First-principles data

r²SCAN+D3(BJ) predicts that the (001) surface of CaLaSi2 (Cmcm) (16.4 Å film) has an E_vac − E_F of 3.71 eV. r²SCAN gives the (0 0 1) face of Ir6 Mn1 Ti5 (P2/m) (19.8 Å thick film) (remark: not the ground state) an E_vac − E_F of 4.49 eV. r²SCAN gives the (3 1 1) face of L12 Pd3Sn (Pm-3m) (3.6 Å thick film) an E_vac − E_F of 4.76 eV. HSE gives Sb substituting for S (site 2 of 3) in a sheet of S3 Sn2 Te1 (1/18 substitution) (remark: doubtful) an E_vac − E_F of 5.79 eV. LDA predicts that a sheet of HfSeTe (P-3m1) (1 layer) (remark: doubtful) has an E_vac − E_F of 5.01 eV. HSE gives the (010) surface of HgSn3SbP (P21/m) (6.0 Å film) (remark: doubtful: this k-mesh is coarse for a metal) an E_vac − E_F of 4.38 eV. LDA gives the (1 1 0) face of Al1 Nb1 Ni2 (P4/mmm) (17.6 Å thick film) an E_vac − E_F of 4.62 eV. HSE predicts that the (10-10) face of Ga1 Mg1 Sc1 (P63/mmc) (4.1 Å thick film) has an E_vac − E_F of 3.42 eV. rev-vdW-DF2 predicts that the (1 1 0) face of Al1 Ir2 Mo1 (P4/mmm) (8.0 Å thick film) has an E_vac − E_F of 5.02 eV. LDA predicts that N substituting for O in a sheet of SnO (25% N) has an E_vac − E_F of 5.10 eV. r²SCAN gives the (1 0 0) face of Al3 Ir1 La1 (I4mm) (10.7 Å thick film) an E_vac − E_F of 3.86 eV. HSE03 predicts that the (0001) face of Ca1 Cu3 Mg3 (P63/m) (4.2 Å thick film) has an E_vac − E_F of 2.82 eV. HSE gives the (11-20) face of In1 Sb1 Se2 (R-3m) (10.4 Å thick film) an E_vac − E_F of 4.15 eV. r²SCAN+SOC predicts that the (110) surface of Au5Cu (P4/mmm) (6.1 Å film) has an E_vac − E_F of 5.09 eV. vdW-DF gives the (1 0 0) face of Au3 In4 Sn2 (I-4m2) (9.3 Å thick film) an E_vac − E_F of 4.13 eV. r²SCAN predicts that the (0 0 1) face of Ga1 Ti1 (I41/amd) (19.2 Å thick film) has an E_vac − E_F of 3.69 eV. GGA-PBEsol predicts that the (11-20) face of Ga3 Pd1 Sr2 (P-6m2) (8.7 Å thick film) has an E_vac − E_F of 3.41 eV. HSE predicts that the (11-20) face of Cr1 Ru3 (P-6m2) (4.0 Å thick film) has an E_vac − E_F of 4.28 eV. r²SCAN gives the (1 1 0) face of Al2 Ru3 Ta1 (P4/mmm) (8.7 Å thick film) an E_vac − E_F of 4.71 eV. r²SCAN+D3(BJ) gives the (10-10) face of Ba1 Bi2 Li4 (R-3m) (4.2 Å thick film) (remark: doubtful: the cells may differ in a second way, such as a distortion that only some of them made, so their differences needn't come from the stated change) an E_vac − E_F of 2.45 eV. r²SCAN+rVV10 gives the (1 0 0) face of Mg1 Sn1 Sr1 (Pnma) (16.2 Å thick film) an E_vac − E_F of 4.24 eV. SG4 gives the (10-10) surface of MgIn2 (P-62m) (4.8 Å film) an E_vac − E_F of 3.69 eV. HSE gives the (1 0 0) face of Ag2 Al2 La1 (I4/mmm) (9.0 Å thick film) an E_vac − E_F of 3.71 eV. HSEsol predicts that the (1 0 0) face of Fe2 Ir1 Rh6 (C2/m) (12.4 Å thick film) (remark: doubtful) has an E_vac − E_F of 5.00 eV. BEEF-vdW predicts that the (1 1 0) face of Bi1 Co1 Cu1 In1 (Pmc21) (6.4 Å thick film) has an E_vac − E_F of 4.18 eV. r²SCAN+rVV10 predicts that a 2D sheet of Cr1 Se8 V3 (R-3m) (1 layer thick) has an E_vac − E_F of 5.56 eV. MS-PBEl predicts that the (110) surface of NbRh2Al3 (P4/mmm) (8.3 Å film) has an E_vac − E_F of 4.45 eV. HSE predicts that a (100)-oriented slab of As1 Pd1 Y1 (thickness t ≈ 14 Å (ordered-cell indices)) has an E_vac − E_F of 2.37 eV. r²SCAN predicts that the (0 0 1) face of Sn1 Ti1 Zr1 (I4/mmm) (7.8 Å thick film) has an E_vac − E_F of 3.31 eV. r²SCAN predicts that the (1 1 0) face of Al1 Mo1 Ni2 (P4/mmm) (3.8 Å thick film) has an E_vac − E_F of 4.43 eV. r²SCAN+D3(BJ) predicts that the (1 1 0) face of Pt1 Rh4 Ti5 (P4/mmm) (8.2 Å thick film) has an E_vac − E_F of 4.32 eV. GGA-PBEsol gives a (10-11)-oriented slab of Ag2 Pt1 (parent-cubic {511} orientation, thickness of about 11 Å, with replacement of the outermost silver by copper) an E_vac − E_F of 4.93 eV.